First-principles data

According to GGA-PBEsol, a substitutional Si impurity at the Be site in alpha-BeO (charge state q = 0) (remark: rough, as a distortion around the defect is nearly unstable) has a harmonic silicon–oxygen stretch constant for the 2 closest oxygen atoms of 11.6 eV/Å², a Si–O bond-stretching force constant k (3rd closest O atom) of 9.0 eV/Å² and a Si–O stretching force constant for the 4th nearest O atom of 2.2 eV/Å².